Calculated properties

Task: estimate the r2SCAN result for a substitutional Co impurity at the Ir site in tetragonal MnIrPtGa (I-4m2, #119) (1 in every 8 substituted).
Answer: substitution energy 0.9 eV

Q: What does SevenNet-l3i5 (machine-learned potential) give for Mn substituting for Cu (next to 8 Cu and 4 Ni) in NiCu3 (P4/mmm) (1 in 24)?
A: The substitution energy is 0.3 eV.